Calculations on O₁₁P₄Pd₂S (No. 3) with r²SCAN yield an avg. NN distance (O) of 1.529 angstrom and an avg. NN distance (S) of 2.060 angstrom.
Calculations on Ba4SrAu2S7O (Cm) with r²SCAN yield an avg. NN distance (O) of 2.054 angstrom and an avg. NN distance (S) of 2.398 angstrom.
With r²SCAN, we obtain for LuNbOS₃ (No. 5) an avg. NN distance (O) of 1.935 angstrom and an avg. NN distance (S) of 2.355 angstrom.